When Y2Ru3Ir in P63/mmc is calculated with r2SCAN, the EFG V$_{zz}$ (Ru) is -0.83 ×10²¹ V/m², the asymmetry parameter of the electric field gradient at Ru is 0.98, the unsigned quadrupole coupling constant (QCC) of Ru is 9.25 MHz and the highest nuclear quadrupole resonance frequency of ruthenium is 2.45 MHz.

When CrVMoO$_{7}$ in P$\bar{1}$ (at 600 K) is calculated with r2SCAN+U, the frequency at 50% cumulative lattice thermal conductivity is 78 cm-1.

When Sr-122 in I4/mmm is calculated with r2SCAN + SOC, the magnetocrystalline anisotropy K is 0.33 MJ/m³ and the magnetocrystalline energy is 0.10 meV per magnetic atom.

We ran r2SCAN on CeAgCd2 in Fm-3m and found that its per-atom electron population of the occupied Cd(4d) states is 9.9 and its Cd 4d-band center vs. E$_{F}$ (occupied states) is -8.99 eV.

We ran r2SCAN+rVV10 on LaScO$_{3}$(010) covered by W(110) (remark: this method failed a lab check: a work of adhesion's change between two substrates) and found that its separation work is 1.46 J m⁻², its interfacial work of adhesion (bounded above by 2γ of the metal) is 1.46 J m⁻² and its Young's contact angle is 129 °.

We ran r2SCAN on CaAu$_{2}$AlSi in I$\bar{4}$m2 and found that its unsigned quadrupole coupling constant (QCC) of Au is 142 MHz and its highest nuclear quadrupole resonance frequency of gold is 71.2 MHz.

When AgGaTeSe in Cc is calculated with r2SCAN+rVV10 and r2SCAN, the polaron-renormalised hole mass is 0.28 mₑ.

When Au-197 Moessbauer spectrometry of Au$_{6}$Zn$_{8}$In in R$\bar{3}$ is calculated with r2SCAN, the quadrupole splitting (QS) at the Au site is -1.10 mm/s, the EFG V$_{zz}$ (Au) is -9.71 ×10²¹ V/m² and the asymmetry parameter of the electric field gradient at Au is 0.64.

We ran r2SCAN + SOC on VPd$_{11}$ in Cmmm and found that its V orbital moment for magnetization along the a axis is 0.010 Bohr magnetons and its μ$_{orb}$ of V (spins ∥ c) is 0.013 Bohr magnetons.

We ran HSE06 on CaCr$_{4}$O$_{8}$ in R$\bar{3}$m and found that its max. abs. magnetic moment per Cr atom (within atomic spheres) is 2.58 Bohr magnetons.

We ran r2SCAN with HSE06 band edges on Nb on Li's site in KLi4NbO5 in P-1 (site 2i at 0.39 0.66 0.11, in the growth that favours it most) (remark: further charges may be stable) and found that its ΔE$_{f}$(q = -3) with the Fermi energy at the VBM is 20.02 eV.

We ran r2SCAN+rVV10 with HSE06 band edges on the 2D heterostructure BiTeCl/phosphorene (remark: unreliable, as it has next to no gap; this method failed a lab check: barrier for holes) and found that its VBO (phosphorene − BiTeCl) is 1.762 eV.

When NaFeAs in P4/nmm is calculated with HSE06, the calculated electronic band gap is 1.41 eV.

When Sc$_{2}$Au$_{4}$Zn$_{5}$ in Fmmm is calculated with r2SCAN, the EFG V$_{zz}$ (Au) is -5.76 ×10²¹ V/m² and the asymmetry parameter of the electric field gradient at Au is 0.33.

We ran r2SCAN + SOC on p-type transport in orthorhombic bismuth triborate and found that its largest ratio of power factor to scattering time at 300 K is 18 ×10¹⁰ W/(m K² s), its largest ratio of power factor to scattering time at 600 K is 33 ×10¹⁰ W/(m K² s) and its largest ratio of power factor to scattering time at 900 K is 37 ×10¹⁰ W/(m K² s).

We ran r2SCAN on CeBe13 in Fm-3c and found that its N(E$_{F}$) is 0.34 per eV per atom and its bare Sommerfeld coefficient is 11.1 mJ/(mol K²). As measured, it has a Sommerfeld coefficient of 58.7 mJ/(mol K²) (high-temperature extrapolation, above low-temperature anomaly, around 5 K, specific heat).

When the Si vacancy in Cu$_{2}$MgSiS$_{4}$ in I$\bar{4}$2m is calculated with HSE06, the charge-state transition level (-3/-4) referenced to the VBM is 2.44 eV.

When ZnS(10$\bar{1}$0) (P6$_{3}$mc) [4H polytype] grown on PbSe(111) (Fm$\bar{3}$m) is calculated with r2SCAN+rVV10 with HSE06 band edges (remark: this method missed its lab check), the CBO (ZnS − PbSe) is 1.41 eV.

When Na$_{4}$PtO$_{4}$ in C2/m is calculated with r2SCAN, the net magnetization is 0.00 Bohr magnetons per atom.

We ran r2SCAN on MgBeS$_{2}$ in Cm (remark: signs depend on the cell's orientation) and found that its frequency-doubling coefficient d$_{32}$ is -0.82 pm/V.

We ran r2SCAN+rVV10 with HSE06 band edges on BiClTe on MgPSe3 and found that its CBO (BiClTe − MgPSe$_{3}$) is -0.972 eV.

We ran r2SCAN on Au-197 Moessbauer spectrometry of MoNi$_{6}$Au in P4/mmm and found that its quadrupole splitting (QS) at the Au site is 0.11 mm/s.

We ran r2SCAN+rVV10 on KPuTeCl$_{2}$ in Cmcm and found that its asymmetry parameter of the electric field gradient at Te is 0.31.

When a W-on-Ta substitution in M'-lutetium tantalate is calculated with r2SCAN with HSE06 band edges, the zero-phonon line (ZPL) for hole capture at q = 0 is 3.96 eV, the d$_{FC}$ (hole capture, initial charge state 0) is 0.86 eV, the ⟨ħω⟩ (h⁺ capture, initial q = 0) is 82 meV, the vertical emission energy for radiative hole capture by the 0 state is 3.10 eV and the full width at half maximum of the emission band at 300 K for hole capture at charge 0 is 0.65 eV.

We ran r2SCAN on La10Sn4O3 in I4/mmm and found that its real part of the dielectric constant at a wavelength of 633 nm is -0.13.

When SrPtAuIn2 in P4/nmm is calculated with r2SCAN, the EFG V$_{zz}$ (Au) is 9.08 ×10²¹ V/m², the asymmetry parameter of the electric field gradient at Au is 0.00, the unsigned quadrupole coupling constant (QCC) of Au is 120 MHz and the highest nuclear quadrupole resonance frequency of gold is 60.1 MHz.

We ran HSE06 + SOC on p-type transport in La$_{2}$SnO$_{2}$S$_{3}$ in Pnma and found that its maximum PF/τ at 300 K with a Seebeck coefficient of at least 100 μV/K in magnitude is 3.9 ×10¹⁰ W/(m K² s).

We ran GW (G₀W₀@r2SCAN) on ErCuS$_{2}$ in Pnma (remark: 4f levels left out) and found that its calculated minimum direct band gap is 2.94 eV.

When Hf2ZrSe6 in C2/m is calculated with r2SCAN + SOC (remark: The undoped crystal's own electrons and holes change the coefficient by 10 μV/K or more up to 10¹⁸ per cm³ at 600 K and up to 10¹⁹ at 900 K, and the second set's often at heavier doping and lower temperature too. Those values hang on the gap, and on giving electrons and holes the same relaxation time. r2SCAN usually makes a gap too narrow. HSE06 gives these bands a gap of 0.77 eV), the thermoelectric power of the undoped crystal at 600 K is -4 uV/K.

When AgCd$_{3}$Hf$_{3}$F$_{20}$ in P6$_{3}$/m is calculated with r2SCAN shifted to the HSE06 gap, the Abbe value is 3.7.

We ran r2SCAN+rVV10 on CsCoUS$_{3}$ in Cmcm and found that its spin polarization P at the Fermi energy is -100 %.

When Ni$_{9}$AlGe$_{2}$ in P4/mmm is calculated with r2SCAN + SOC, the magnetocrystalline anisotropy K is 0.098 MJ/m³ and the magnetocrystalline energy is 0.016 meV per magnetic atom.